DFT results

With r2SCAN, we obtain for oxygen vacancy near the a-La₂O₃/a-SiO₂ interface (2.4 Å from interface 1 in a-La₂O₃, coordinated by 3 La) (remark: one site in one model; the glass itself may hold the carrier; the same calculation in HSE06 missed its lab check) a defect level (+1/0) above E_V of a-La₂O₃ of 3.18 eV.